Simulation summary

monoclinic Ca5BaO6 (C2/m, No. 12) (in the unit cell of BaSr5O6) was studied in HSE06, where its computed band-gap energy equals 4.63 eV.

Co2Pd2Pt (I4mm) was studied in PBEsol, where its net magnetic moment μ equals 0.86 μB per atom.

orthorhombic Cr2Se2ClI (Pmm2, No. 25) (+3% (001) biaxial strain, out-of-plane dimension fixed) was studied in GW (G₀W₀@r²SCAN), where its computed band-gap energy equals 1.47 eV.

Within PBEsol+D3(BJ), orthorhombic ZnMgS2 (Pmc21, No. 26) is found to have an electron effective mass of 0.21 m0.

WTaTe4 (Cmm2) (on the lattice of WTiTe4) was studied in r²SCAN+rVV10, where its average nearest-neighbor distance ⟨d_NN⟩ equals 2.743 angstrom and its avg. NN distance at the Ta site (6 neighbors) equals 2.787 angstrom.

monoclinic AuNCO (Pm, No. 6) (in the unit cell of AgNCO) was studied in r²SCAN50, where its computed band-gap energy equals 3.61 eV.

orthorhombic Sn4CuLiZrHf (Pmm2, No. 25) was studied in PET-OMat-S (machine-learned potential), where its formation enthalpy equals -0.31 eV/atom.

Within GFN1-xTB (tight binding), Ir7Sn (Fm-3m) (+1.6% uniaxial strain along [110]) is found to have an energy difference ΔE with respect to the unstrained lattice of 3.983 meV per atom and a uniaxial normal stress (compression negative) of 4.852 GPa.

Within PBEsol, trigonal Al4Ga2P5As (P3m1, No. 156) (-4.5% (0001) biaxial strain, out-of-plane dimension fixed) is found to have a computed band-gap energy of 0.62 eV.

Within HSE06+D3, C2H6N4Se2 (P21/c) (at 1.5 GPa) is found to have a maximum first-shell bond length around hydrogen of 1.029 angstrom and a (V − V_0)/V_0 of -7.718 %.

Within PBEsol+DMFT, Nb6GaSn (Pm-3) is found to have a largest long-lived d-shell local moment in the paramagnetic state of 0.178 μ_B, a largest instantaneous d-shell moment m_inst of 1.741 μ_B and a mass enhancement m*/m of 1.137.

Within WC, hexagonal RuTaGe (P-6m2, No. 187) is found to have a Θ_D (elastic) of 353.7 K.

Within OFR2, MgGeO3 (P21/m) is found to have an electron effective mass of 0.37 m0.

rhombohedral Al3Ga5N4As4 (R3m, No. 160) was studied in SevenNet-0 (machine-learned potential), where its formation enthalpy equals -0.26 eV/atom.

Within PET-OMat-S (machine-learned potential), hexagonal InSc2Se (P63/mmc, No. 194) (remark: without LO-TO splitting) is found to have a highest-frequency Γ mode without LO–TO splitting of 255 cm-1.

Within LDA, tetragonal InCs2Cl5 (P4/mmm, No. 123) is found to have a V/N of 32.1 A^3/atom.

Within PBEsol, NaAu3HfTe4 (P-43m) (+1.2% biaxial strain in the (001) plane) is found to have an electron effective mass of 0.12 m0.

Within PBEsol, monoclinic Mn3AgNi (Cm, No. 8) is found to have a computed band-gap energy of 0.00 eV.

cubic Cu4IrTi (F-43m, No. 216) was studied in PET-OMAD-S (machine-learned potential), where its polycrystalline longitudinal sound velocity equals 5.069 km/s, its polycrystalline transverse sound velocity equals 2.495 km/s and its Θ_D (elastic) equals 361.7 K.

tetragonal CBrN (P4/nmm, No. 129) was studied in DD-PBE0, where its computed smallest direct gap equals 8.953 eV.

orthorhombic Sn4CoRuCa2 (Amm2, No. 38) (under biaxial strain of +1.5% in the (001) plane) was studied in MACE-MPA-0 (machine-learned potential), where its energy difference ΔE with respect to the unstrained lattice equals 4.412 meV per atom and its average in-plane stress (tensile positive) equals 2.102 GPa.

Nb3V5Ag (Imm2) was studied in PET-OMat-S (machine-learned potential), where its incompressibility equals 162 GPa.

RbNaCu2H4 (F-43m) was studied in r²SCAN, where its V/N equals 13.4 A^3/atom.

orthorhombic SiZr2N (Immm, No. 71) was studied in PBEsol, where its V/N equals 15.3 A^3/atom.